DFT results

Q: What does DFT-r2SCAN give for Pt6AlPb (I4/mmm)?
A: The elastic shear modulus is 33 GPa and the Young's modulus (Y) is 88 GPa.

Q: What does DFT-r2SCAN give for a neutral vacancy on the oxygen sublattice in PtK$_3$O$_4$ (I4/mmm, no. 139) (O-rich limit)?
A: The E$_f$ is 1.72 eV.

Task: estimate the r2SCAN+U+rVV10 result for Cr$_2$CuO$_7$ (P2$_1$, no. 4).
Answer: atomic volume 14.3 Å^3/atom

Task: estimate the PBEsol, with faces that a learned potential relaxed and DFT didn't result for perovskite KZnF3 (Pm-3m).
Answer: nanoparticle formation energy ΔE$_f$ at a size of 5 nm, using slab models relaxed only with a machine-learned interatomic potential -2.489 eV atom⁻¹

Q: What does r2SCAN+rVV10 give for In$_{23}$GdAs$_8$Se$_{24}$ (Cm, no. 8) (remark: the magnetic order is undecided)?
A: The largest atom-resolved magnetic moment is 6.98 Bohr magnetons, the spontaneous magnetization is 0.05 T and the magnetic energy difference ΔE = E$_{other}$ − E$_{FM}$ (lowest-energy other order) is 0.0 meV per magnetic atom.

Q: What does r2SCAN+rVV10 give for HgF$_2$·H$_2$O (P2$_1$, no. 4)?
A: The crystal density is 6.87 g/cc, the energy above the convex hull of competing phases is 15 meV/atom and the atomization energy per atom is 3.03 eV atom⁻¹.

Q: What does DFT-r2SCAN give for Ba$_5$O$_4$Te (Cmcm, no. 63)?
A: The bulk modulus K is 39 GPa.

Q: What does r2SCAN+rVV10 give for the (0 0 1) face of RuCa$_2$Cl$_6$ (C2/m, no. 12)?
A: The VBM depth below vacuum is 5.78 eV.